Relaxed structures from a DFT study of a free-standing 0.45 nm diameter [100] nanowire of Pt2Si (I4/mmm); 4 atoms per repeat

They can include metastable forms, forms that only their symmetry keeps from distorting, and reference structures, such as a clean host or a free molecule. Many lattices were held, and may come from another functional.

A wire (2 Pt and 2 Si atoms), relaxed in PBEsol:
4
Lattice="3.9467 0 0 0 14.6 0 0 -7.3 12.644" pbc="T F F"
Si 0 2.676 4.988
Pt 1.973 2.719 6.186
Pt 0 4.581 6.458
Si 1.973 4.624 7.656

A wire (2 Pt and 2 Si atoms), relaxed in r2SCAN:
4
Lattice="3.9467 0 0 0 14.6 0 0 -7.3 12.644" pbc="T F F"
Si 0 2.68 4.996
Pt 1.973 2.71 6.182
Pt 0 4.59 6.462
Si 1.973 4.62 7.648
